Calculated properties

| crystal | space group | system | functional | remark | result | measured |
|---|---|---|---|---|---|---|
| Li2AgAuP4 | P1 | superlattice, 2/2 stacking | HSE06 | - | calculated band gap 0.71 eV | - |
| LuScMn2Ru2Si4 | C222 | - | r²SCAN | - | lattice constant a 5.525 Å; lattice constant b 10.19 Å; lattice constant c 5.525 Å; density 6.878 g/cm³; mean distance to the nearest neighbour 2.500 Å; mean distance from Si to its 5 nearest neighbours 2.380 Å | - |
| YCo2Ge | Cmcm | - | r²SCAN | doubtful | formation energy -0.41 eV per atom | - |
| WC-type molybdenum mononitride | P-6m2 | - | PBEsol | - | density of states within about 0.4 eV of the Fermi level 0.542 states/eV per atom | - |
| Ti3SnN | Cmcm | - | HSE06 | - | density of states within about 0.4 eV of the Fermi level 0.420 states/eV per atom | - |
| AgAuZnGeTe4 | I-4 | superlattice, 1/1 stacking | PBEsol | - | volume 29.5 Å³ per atom | - |
| K2ScInO4 | P-6m2 | superlattice, 2/2 stacking | LDA | doubtful: it includes the strain energy of another functional's geometry | formation energy -2.68 eV per atom | - |
| CuNiZn2Ge | P2/c | 2 + 2 superlattice | SOGGA11 | - | density of states within about 0.4 eV of the Fermi level 0.274 states/eV per atom | - |
| germanium(IV) selenide | I-42d | - | r²SCAN | - | bulk modulus 20 GPa | - |
| CdHgO2 | Pmma | superlattice, 1/1 stacking | HSE06+D3(BJ) | - | density of states within about 0.4 eV of the Fermi level 0.057 states/eV per atom | - |
| CoIrPt2Cu2 | Cm | superlattice, 2/2 stacking | MACE-MPA-0 (machine-learned potential) | - | shear modulus (Hill average) 78.93 GPa; Young's modulus (Hill average) 210.4 GPa; Poisson's ratio (Hill average) 0.333; longitudinal speed of sound in a polycrystal 4.505 km/s; transverse speed of sound in a polycrystal 2.254 km/s; elastic Debye temperature 314.7 K | - |
| zirconium disulphide | Fm-3m | - | PBEsol | - | formation energy -1.34 eV per atom | ZrS2 (P-3m1): formation enthalpy = -138 kcal/mol, or -1.99 eV/atom (298 K) |
| Rb2Zn2AsP | P-6m2 | 1 + 1 superlattice | r²SCAN | - | volume 27.1 Å³ per atom | - |
| Ca2Pt2Cd | Immm | - | r2SCAN+SOC | - | density of states within about 0.4 eV of the Fermi level 0.383 states/eV per atom | - |
| Nb6TeS | Pm-3 | superlattice, 1/1 stacking | r²SCAN | - | density of states within about 0.4 eV of the Fermi level 0.529 states/eV per atom | - |
| In4HgSeTeS | P2/m | superlattice, 1/1 stacking | PBEsol | - | formation energy -0.29 eV per atom | - |
| TaVSi4 | P4/nmm | superlattice, 2/2 stacking | MACE-MPA-0 (machine-learned potential) | - | bulk modulus 201 GPa | - |
| SrPtSi2Ge | I4mm | - | r²SCAN | - | formation energy -0.68 eV per atom | - |
| hafnium zirconate | Pm | superlattice, 1/1 stacking | PBEsol+SOC | - | volume 11.1 Å³ per atom | - |
| Ta4MoWFe2 | P4/mmm | superlattice, 2/2 stacking | PBEsol | - | formation energy -0.14 eV per atom | - |
| Sc4Ag2MgCu | Amm2 | superlattice, 1/1 stacking | LDA | - | density of states within about 0.4 eV of the Fermi level 0.993 states/eV per atom | - |
| CuSiAsS | R3m | - | MACE-MPA-0 (machine-learned potential) | - | volume 19.4 Å³ per atom | - |
| SrCaIr2O6 | C2/m | superlattice, 2/2 stacking | SevenNet-l3i5 (machine-learned potential) | - | bulk modulus 149 GPa | - |
| PtAuAg2 | R-3m | superlattice, 4/4 stacking | MACE-MPA-0 (machine-learned potential) | - | volume 17.1 Å³ per atom | - |